Simulation summary

| compound | symmetry | system | theory | result |
|---|---|---|---|---|
| ordered InAs₀.₂₅Sb₀.₇₅ | No. 160 | - | LDA | mean density of states in a window of roughly ±0.2 eV centred on EF 0.045 states/eV per atom |
| ZrRh2Li | P4/mmm | - | TM | mean density of states in a window of roughly ±0.2 eV centred on EF 0.446 states/eV per atom; mean Fermi velocity ⟨vF⟩ 5.059 10⁵ m/s |
| rock-salt ZrC | Fm-3m | +2% uniaxial strain along [111] | LDA | mean density of states in a window of roughly ±0.2 eV centred on EF 0.157 states/eV per atom; mean Fermi velocity ⟨vF⟩ 5.278 10⁵ m/s |
| ordered InP₀.₂Sb₀.₈ | No. 160 | -1.5% biaxial strain in the (0001) plane | LDA | mean density of states in a window of roughly ±0.2 eV centred on EF 0.047 states/eV per atom |